reaction TiCpCl3(g) + 7/4 Si2H6(g) → TiSi2(s) + 3/2 SiCl2(g) + 5/2 C2H2(g) + 21/4 H2(g); rev-vdW-DF2 (remark: this method missed its lab check, putting depositions too far uphill); ΔE_elec of reaction 7.55 eV; ΔG at 200 °C with each gas at 1 bar 3.00 eV; ΔG at 300 °C with each gas at 1 bar 2.17 eV; ΔG at 400 °C with each gas at 1 bar 1.32 eV
aqueous cleavage of the Si-O bond in Si(OH)F2-OH by H2O with help from H3PO4, 3 further explicit waters, etchant at 1 mol/L, associative path; PBE0-D3(BJ)/SMD//B3LYP-D4 (remark: this method missed its lab check; a structure keeps a stray imaginary mode); relative Gibbs energy of the pre-reactive complex (25 °C, separated reactants as zero) 4.2 kJ mol⁻¹; relative free energy at 25 °C of the adduct formed as the second intermediate, with the sum of the isolated reactants set to zero 34.8 kJ mol⁻¹
cubic diamond (C), pair made of substitutional S and substitutional O, in its lowest form at each charge; r2SCAN meta-GGA; lowest principal value of the elastic dipole tensor for q = +1, EF = E_VBM (positive = expansive) 18.2 eV; intermediate principal double-force moment of the defect (elastic dipole, positive = expansive), charge +1, Fermi level at the top of the valence band 31.0 eV; largest principal elastic dipole component, q = +1, Fermi level referenced to and set at the VBM (positive sign for lattice dilation) 49.8 eV
Co (Fm-3m), (100) surface, unreconstructed; RPBE on rescaled PBEsol geometries (remark: not checked against measurements); work function Φ 4.36 eV; vs expt.: Co (fcc, Fm-3m): work function 5 eV
HfO2 (Pca21), Sc on Hf's site next to Ta on Hf's site, in its lowest form at each charge; r2SCAN meta-GGA (remark: the supercell may bias an open shell's anisotropy; not checked against measurements); dE_f/dε_∥ ((001) biaxial strain, tension positive, charge state -1, EF = E_VBM) 23 meV/%; rate of change of formation energy with axial tensile strain, stress applied along [100] only, charge -1, electron chemical potential at the valence band maximum 39 meV/%
indium gallium oxide (amorphous, 2 In per 1 Ga), O atom (bonded to 3 In and 1 Ga; 3.82 Å from the defect) at an O vacancy holding two H (charge +2; as one H on metal and a hydroxyl; the missing O was bonded to 1 In and 2 Ga; nearest metals Ga at 2.0 Å, Ga at 2.1 Å, In at 2.4 Å, In at 3.0 Å and Ga at 3.7 Å); r2SCAN meta-GGA (remark: such values missed their lab check; a learned potential made the glass); C_Q (e²qQ/h) of ¹⁷O -3.66 MHz; electric field gradient asymmetry parameter 0.62
wurtzite ZnO, vanadium-for-Zn substitution, net spin 1 μB at charge +2 and 2 μB at charge +1; HISS; ΔQ in the one-dimensional configuration coordinate diagram (+2/+1) 1.73 amu^½ Å; largest shift in atomic position between the relaxed +2 and +1 charge states 0.12 Å
amorphous mixed oxide of indium, gallium and zinc in the atomic proportions 1:4:1, O atom (bonded to 1 In and 2 Ga; 2.52 Å from the defect) (the lower in coupling of 2 such) at an O vacancy holding one H (charge -1; as H on metal; the missing O was bonded to 1 In and 2 Ga; nearest metals Ga at 1.8 Å, Ga at 2.0 Å, In at 2.5 Å, Zn at 3.3 Å and Ga at 3.4 Å); LAK on r2SCAN geometries (remark: such values missed their lab check; a learned potential made the glass; it may ionize in a larger cell; metals trap two of the electrons, and in HSE06 such forms are almost never as stable as charge +1); C_Q (e²qQ/h) of ¹⁷O 4.46 MHz
cubic Y2O3, pair made of a vacant O site and a Hf-for-Y substitution, charge 0, spin 1/2, on the Y site with 6 O at a mean 2.28 Å, about C1 symmetry, nucleus: Hf with 5 O at 2.06 to 2.23 Å, part of the defect, 4.1 Å from the atom with the most spin; PBEsol on HSE06 geometries; spin density integrated over the atom's Voronoi cell 0.051 electrons
Ge(111) with one H bonded to every outermost Ge atom, etch step (*Ge)GeI3 → *GeI + GeI2(g) (GeI2 leaving; once the site has reacted with 2 HI), 1.25 nm² cell; transition-state theory on HSE06-D3(BJ)//r2SCAN+rVV10 with a ωB97M-V cluster correction (remark: r2SCAN+rVV10 missed its lab check on barriers; the products lie above the transition state; the saddle may be that of another motion); log10 of the rate coefficient for barrier crossing in s⁻¹ at 25 °C 2.2; log10 of the rate coefficient for barrier crossing in s⁻¹ at 250 °C 6.8; log10 of the rate coefficient for barrier crossing in s⁻¹ at 600 °C 9.2
gaseous TaF4(OiPr), name: tetrafluoro(isopropoxo)tantalum; G0W0@ωB97X-D3(BJ)//ωB97X-D3(BJ) (remark: not checked against measurements); electron binding energy of occupied level 19, numbered downward from the highest with degenerate levels taken together 25.6 eV; electron binding energy of occupied level 20, numbered downward from the highest with degenerate levels taken together 32.0 eV; electron binding energy of occupied level 21, numbered downward from the highest with degenerate levels taken together 35.7 eV; electron binding energy of occupied level 22, numbered downward from the highest with degenerate levels taken together 36.4 eV
bare Ni(111), surface Ni atom (bonded to 9 Ni, and to O and C of the adsorbate; 0.1 Å above the adsorbate-free surface's top heavy atom; one of 2 alike) beside reacted Mo(CO)6 (split into C5MoO5 (on Ni) and CO (on Ni)), coverage 1.20 per nm²; r2SCAN on r2SCAN+rVV10 geometries (remark: other products may be lower); net Bader charge of the nickel atom in the ground state 0.22 e; QTAIM charge of Ni in the presence of the core hole, including the hole's charge 0.32 e; ground-state μ_spin(Ni) 0.77 μ_B; local spin moment of Ni in the presence of the core hole -0.04 μ_B
Be4(NO3)6O (solid), molecular crystal, space group Pa-3, 8 formula units per primitive cell; rev-vdW-DF2 (remark: this method missed its lab check on differences between like compounds; this functional's sublimation energies depend on the pseudopotentials); energy of sublimation in the static-lattice approximation 124.2 kJ mol⁻¹; ΔH_subl at T = 298 K 119.3 kJ mol⁻¹; crystal dissociation energy into unrelaxed monomers 131.6 kJ mol⁻¹; molecular relaxation energy (gas-phase minimum minus isolated molecule at its crystal geometry) -7.4 kJ mol⁻¹
gas-phase reaction AlMeCl2(NH3) → AlMeCl2 + NH3; a collision-limit estimate on CCSD(T)//PBE0-D3(BJ) (remark: not checked against measurements); upper-bound log10 k(p→∞) at 200 °C, with k in s⁻¹ 3.1; upper-bound log10 k(p→∞) at 300 °C, with k in s⁻¹ 5.6; upper-bound log10 k(p→∞) at 400 °C, with k in s⁻¹ 7.4
tetragonal (P42/nmc) HfO2 with Ba on 6.25% of the cation sites and compensating vacancies on 3.12% of the O sites, clamped to the polar phase's (111) plane at 0% biaxial strain, in its own lowest orientation, one quasi-random Hf30Ba2O62 cell; DFT-LDA (remark: the same calculation in r2SCAN+rVV10 missed its lab check; the tetragonal cell is distorted, and is tetragonal only on average); εr^S (static, mean) 27.2; out-of-plane static dielectric constant (constant strain, fourfold axis ~55° from the surface normal) 28.2; minimum principal static dielectric constant (clamped, constant strain) 23.5; intermediate principal clamped static permittivity ε^S 28.3; largest principal low-frequency dielectric constant, clamped (fixed strain) 29.7
Si(110), with one H on each top Si atom, etch step (*Si)(*SiH)2Si• + CF3I(g) → (*Si)(*SiH)2SiI + CF3(g) (the dangling bond taking I from CF3I), 1.25 nm² cell; HSE06-D3(BJ)//r2SCAN+rVV10 (remark: its k-points omit Γ, so the gap may be too wide); computed pre-reaction bandgap of the thin slab with surface states 1.57 eV; vacuum-aligned HOMO level of the starting slab -5.28 eV; slab LUMO energy vs. vacuum before the reaction step -3.71 eV; computed E_LUMO − E_HOMO of the reacted thin slab (surface states counted, any gas product removed) 2.50 eV; highest occupied eigenvalue of the reacted slab, referenced to the vacuum level, with no gas-phase products present -5.71 eV; position of the slab's lowest empty electronic level after the step and loss of any gaseous product (vacuum level set to zero) -3.21 eV